BaMg2Au4Al (space group R-3m, rhombohedral) was studied in DFT-r2SCAN, where its interband ε2 (3 eV) equals 7.1 and its interband ε2 (5 eV) equals 4.6.
Within DFT-r2SCAN, Ag6Au3In2 (space group C2/m, monoclinic) is found to have an interband ε2 (0.5 eV) of 113, an interband ε2 (0.75 eV) of 51, an interband ε2 (1 eV) of 21, an interband ε2 (1.25 eV) of 12, an interband ε2 (1.5 eV) of 8.9 and an interband ε2 (2 eV) of 5.9.
HfNbMn2 (space group P4/mmm) was studied in DFT-r2SCAN, where its interband ε2 (0.5 eV) equals 47, its interband ε2 (0.75 eV) equals 39, its interband ε2 (1 eV) equals 32, its interband ε2 (1.25 eV) equals 28, its interband ε2 (1.5 eV) equals 28 and its interband ε2 (2 eV) equals 40.
Within DFT-r2SCAN, ordered Hf0.5Ti0.5Ni (space group P2_1/m, monoclinic) is found to have an interband ε2 (3 eV) of 17 and an interband ε2 (5 eV) of 9.2.